## ordered Mo0.5W0.5S2, neutral sulfur on the tungsten site in a sheet, 36-site supercell
r2SCAN results
theoretical energy of the lowest unoccupied state relative to the highest occupied state: 0.545 eV

## ZnAl4HfN6 (Cm), O substituting for N (site 3 of 4), 5.56% O
PBEsol results
unit-cell edge length a: 5.607 Å
lattice constant b: 9.647 Å
unit cell dimension c: 5.029 Å
avg. dopant–NN distance (4 neighbors): 2.133 Å
lattice volume change on a per-atom basis: 0.164 %

## NiCoFe2 (100) (Pmma), d_slab = 3.5 Å
MACE-MPA-0 (machine-learned potential) results
surface energy: 2.1 J/m2

## rock-salt scandium mononitride (110), d_slab = 9.5 Å
PBEsol results
E_vac − E_CBM: 3.0 eV

## ZnMg2O3 (001) (Immm), d_slab = 4.5 Å
PBE+D3(BJ) results
E_vac − E_CBM: 3.5 eV

## ScSbSe2Te (R3m), sheet, 2L
LDA results
remark: doubtful
E_vac − E_CBM: 5.8 eV

## ZnK4PAs (R3m), neutral zinc vacancy, 28-atom supercell, elemental reference states
r2SCAN results
formation enthalpy: 1.9 eV

## CdI2-type nickel ditelluride (11-20), d_slab = 7.7 Å
SevenNet-0 (machine-learned potential) results
surface energy: 0.4 J/m2

## rhombohedral germanium monotelluride (11-20), d_slab = 8.3 Å
SevenNet-l3i5 (machine-learned potential) results
surface energy: 0.3 J/m2

## ordered Ta0.75Nb0.25S2, sheet
PBEsol results
remark: doubtful
density of states within about 0.4 eV of the Fermi energy: 0.596 states/eV per atom

## ordered Ge0.5Si0.5O2 (010) (Cmmm), d_slab = 6.1 Å
HSE06@PBE results
theoretical smallest valence-to-conduction band gap at the same k-point: 4.232 eV

## L10-ordered GaMn (110), d_slab = 9.6 Å
r2SCAN results
net magnetization: 1.6 μ_B/atom

## MoIrO5 (010) (Amm2), d_slab = 7.9 Å
PBE results
density of states within about 0.2 eV of the Fermi energy: 0.328 states/eV per atom

## romarchite (stannous oxide), sheet, 1 ML
PBE+D3(BJ) results
cleavage energy: 0.5 J/m2

## ordered Ge0.1Si0.9 (Cm), neutral germanium interstitial, 30-atom supercell, Ge-rich conditions
PBEsol results
formation enthalpy: 3.4 eV

## In3GaAs4 (R3m), P substituting for As (site 4 of 4), 1 in 16
PBEsol results
ΔE_sub: -0.1 eV